ordered Ba0.75Sr0.25Si2 (space group Cmmm, No. 65), under biaxial strain of +1.6% in the (001) plane by PET-OMAD-S (machine-learned potential) → average volume per atom 24.5 Å3/atom
MgZn2S3 (space group P3m1, No. 156), under biaxial strain of +3% in the (0001) plane by PET-OMAD-S+D3(BJ) (machine-learned potential) → average volume per atom 20.4 Å3/atom